Computed values

Y3Co2Zn [P4/mmm] by DFT (PBEsol) => lowest zone-center optical phonon frequency (negative if imaginary) 62.96 1/cm
Ru7Ge3Si [P-6m2] by MACE-MPA-0 (machine-learned potential) => lowest zone-center optical phonon frequency (negative if imaginary) 46.36 1/cm
CsGaTe2 [Ama2] by DFT (PBEsol) => lowest zone-center optical phonon frequency (negative if imaginary) 19.03 1/cm
COTe [R3m] by optB88-vdW (remark: doubtful: the differences between the cells may be largely numerical noise or rounding) => lowest zone-center optical phonon frequency (negative if imaginary) 78.10 1/cm
C4Te6 [P21/c], at 2 GPa by PET-OMAD-S+D3(BJ) (machine-learned potential) => lowest zone-center optical phonon frequency (negative if imaginary) 32.28 1/cm
Ni2SnCuIn2 [P-6m2] by PET-OMat-S (machine-learned potential) => lowest zone-center optical phonon frequency (negative if imaginary) -72.85 1/cm
CuYS2 [P-4m2] by PET-OMat-S (machine-learned potential) => lowest zone-center optical phonon frequency (negative if imaginary) 56.59 1/cm
LuHOSe [P21/m] by SevenNet-0 (machine-learned potential) => lowest zone-center optical phonon frequency (negative if imaginary) 69.91 1/cm